{"formula": "the gas-phase dissociation NbO(NH2) → Nb(NH2) + O", "xc": "ωB97M-V//ωB97X-D3(BJ)", "remark": "not checked against measurements", "bond dissociation energy D_0 [eV]": 7.21}
{"formula": "gas-phase dissociation InMe(acac) → InMe + acac", "case": "acac: acetylacetonato", "xc": "B2GP-PLYP-D3(BJ)//ωB97X-D3(BJ)", "remark": "not checked against measurements", "bond dissociation energy D_0 [eV]": 2.48}
{"formula": "gas-phase dissociation Cu(nacnac)(CO) → Cu(nacnac) + CO", "case": "nacnac: N,N'-dimethyl-2,4-pentanediiminato", "xc": "PBE0-D3(BJ)//ωB97X-D3(BJ)", "remark": "not checked against measurements", "bond dissociation energy D_0 [eV]": 1.45}
{"formula": "cleavage of the FCO–H bond in gas-phase HCOF", "xc": "ωB97M-V//ωB97X-D3(BJ)", "remark": "not checked against measurements", "bond dissociation energy D_0 [eV]": 4.31}
{"formula": "cleavage of the InCl(AsH3)–Cl bond in gas-phase InCl2(AsH3)", "xc": "PBE0-D3(BJ)//ωB97X-D3(BJ)", "remark": "not checked against measurements", "bond dissociation energy D_0 [eV]": 2.13}
{"formula": "gas-phase dissociation Si(NMe2)(OH) → Si(NMe2) + OH", "xc": "ωB97M-V//ωB97X-D3(BJ)", "remark": "not checked against measurements", "bond dissociation energy D_0 [eV]": 5.21}
{"formula": "the gas-phase dissociation AlMe2(NH2) → AlMe2 + NH2", "xc": "r²SCAN-D4//ωB97X-D3(BJ)", "remark": "not checked against measurements", "bond dissociation energy D_0 [eV]": 4.44}
{"formula": "vapor-phase BF(OH2) splitting into neutral BF and H2O fragments", "xc": "ωB97M-V//ωB97X-D3(BJ)", "remark": "not checked against measurements; the neutral has a lower form", "bond dissociation energy D_0 [eV]": 0.04}
{"formula": "the gas-phase dissociation ScOF → ScF + O", "xc": "ωB97M-V//ωB97X-D3(BJ)", "remark": "not checked against measurements; spin-contaminated", "bond dissociation energy D_0 [eV]": 6.57}
{"formula": "gas-phase dissociation Hf(NMe2)2(OH)2 → Hf(NMe2)(OH)2 + NMe2", "xc": "PBE0-D3(BJ)//ωB97X-D3(BJ)", "remark": "not checked against measurements", "bond dissociation energy D_0 [eV]": 3.80}
{"formula": "cleavage of the GeF3–H bond in gas-phase GeHF3", "xc": "PBE0-D3(BJ)//ωB97X-D3(BJ)", "remark": "not checked against measurements", "bond dissociation energy D_0 [eV]": 3.47}
{"formula": "gas-phase dissociation NEt → CH3CHN + H", "case": "parent molecule: ethylnitrene", "xc": "CCSD(T)//ωB97X-D3(BJ)", "remark": "not checked against measurements", "bond dissociation energy D_0 [eV]": 1.25}
{"formula": "gas-phase dissociation 1-C4H8 → CH3CHCHCH2 + H", "case": "parent molecule: 1-butene", "xc": "PBE0-D3(BJ)//ωB97X-D3(BJ)", "remark": "not checked against measurements", "bond dissociation energy D_0 [eV]": 3.34}
{"formula": "cleavage of the MoF3(OH)–F bond in gas-phase MoF4(OH)", "xc": "r²SCAN-D4//ωB97X-D3(BJ)", "remark": "not checked against measurements", "bond dissociation energy D_0 [eV]": 4.64}
{"formula": "cleavage of the ClF3–F bond in gas-phase ClF4", "xc": "ωB97M-V//ωB97X-D3(BJ)", "remark": "not checked against measurements", "bond dissociation energy D_0 [eV]": 0.52}
{"formula": "gas-phase dissociation BCl2(StBu) → BCl(StBu) + Cl", "xc": "r²SCAN-D4//ωB97X-D3(BJ)", "remark": "not checked against measurements", "bond dissociation energy D_0 [eV]": 4.78}